When EuSi in Cmcm is calculated with r2SCAN, the E$_{form}$ is -0.68 eV per atom. When hollandite-type KMo$_4$O$_8$ in I4/m is calculated with r2SCAN, the E$_{form}$ is -2.03 eV per atom. When MnNi$_6$BeTe in Amm2 is calculated with r2SCAN+rVV10, the E$_{form}$ is -0.18 eV per atom. When K2LiMnF6 in C2/m is calculated with r2SCAN+U, the E$_{form}$ is -3.04 eV per atom. We ran r2SCAN on BaGa$_2$O$_4$ in Cccm and found that its E$_{form}$ is -2.32 eV per atom. When Li$_3$Co$_2$H$_9$ in P-3m1 is calculated with r2SCAN, the E$_{form}$ is -0.25 eV per atom. When NiCo2O3 in P-3m1 is calculated with r2SCAN+rVV10, the E$_{form}$ is -1.15 eV per atom. We ran r2SCAN on Mg$_6$Ni$_7$Al$_{16}$ in Fm-3m and found that its E$_{form}$ is -0.40 eV per atom.